Ta2Nb3C4 (C2/m, No. 12), neutral niobium self-interstitial (Nb_{i}), 27-atom supercell, elemental reference states
functional: PET-OMat-S (machine-learned potential)
defect formation energy: 6.7 eV

MgCd2Se2Te (P3m1), neutral Se-on-Te antisite, 24-atom cell, from the pure elements
functional: PET-OMAD-S (machine-learned potential)
defect formation energy: -0.4 eV